monoclinic NbOBr₂ (niobium oxide dibromide) [No. 5] / r2SCAN+D4 / net moment 0.00 μB/atom
cubic Mg₄Pt₃Sb₄ [No. 215] / DFT (r2SCAN) / net moment 0.00 μB/atom
NiHfS2 [R3m] / r2SCAN+rVV10 / net moment 0.00 μB/atom
cubic PbPtTe [No. 198] / r2SCAN+rVV10 / net moment 0.00 μB/atom
rhombohedral CaTi₃N₄ [No. 166] / DFT (r2SCAN) / net moment 0.00 μB/atom
tetragonal RbFeSe₂ [No. 131] / r2SCAN+rVV10 / net moment 0.00 μB/atom
cubic LiZrPtAl [No. 216] / DFT (r2SCAN) / net moment 0.00 μB/atom
MgTeCl6 [R3] / r2SCAN+rVV10 / net moment 0.00 μB/atom
Hg6(PF6)Te4F3 [R3] / DFT (r2SCAN) / net moment 0.00 μB/atom
tetragonal CaYOs₂Si₂ [No. 99] / DFT-PBE / net moment 0.00 μB/atom
rhombohedral PbAl₃Te₄ [No. 166] / r2SCAN+rVV10 / net moment 0.00 μB/atom
rhombohedral KBe₂(CO₃)₂F [No. 146] / DFT (r2SCAN) / net moment 0.00 μB/atom
hexagonal PtAg [No. 187] / DFT (r2SCAN) / net moment 0.00 μB/atom
rhombohedral KTi₃Bi₃Te [No. 166] / DFT (r2SCAN) / net moment 0.00 μB/atom
trigonal Hg₃SiO₂F₆ [No. 164] / r2SCAN+D4 / net moment 0.00 μB/atom
AgSiAs [R3m] / DFT (r2SCAN) / net moment 0.00 μB/atom
hexagonal VMo₂P₃ [No. 189] / DFT (r2SCAN) / net moment 0.00 μB/atom
hexagonal Pd₆Si₂P [No. 189] / DFT (r2SCAN) / net moment 0.00 μB/atom
monoclinic SrSnS₂ [No. 6] / r2SCAN+rVV10 / net moment 0.00 μB/atom
Hf6CoTe2 [P-62m] / r2SCAN+rVV10 / net moment 0.00 μB/atom
YBeAl2B [I4mm] / DFT (r2SCAN) / net moment 0.00 μB/atom
tetragonal Ra₂GaPN₄ [No. 82] / DFT (r2SCAN) / net moment 0.00 μB/atom
monoclinic TiO(SeO₄) [No. 14] / r2SCAN+rVV10 / net moment 0.00 μB/atom
trigonal Y₂SiI [No. 164] / DFT (r2SCAN) / net moment 0.00 μB/atom
rhombohedral Cs₂TlH₂ [No. 166] / DFT (r2SCAN) / net moment 0.00 μB/atom
Nb2Se3Cl4 [P1] / r2SCAN+rVV10 / net moment 0.00 μB/atom
orthorhombic YScSn [No. 62] / DFT (r2SCAN) / net moment 0.61 μB/atom
tetragonal LaZn₂Tl₂ [No. 139] / DFT (r2SCAN) / net moment 0.00 μB/atom
AgNb2O4Br3 [Cmm2] / r2SCAN+rVV10 / net moment 0.00 μB/atom
CsY(SeO3)2 [Pa-3] / DFT (r2SCAN) / net moment 0.00 μB/atom
Mg2IrH2 [Cmcm] / DFT-PBEsol / net moment 0.00 μB/atom
cubic NiGaAl [No. 216] / DFT (r2SCAN) / net moment 0.00 μB/atom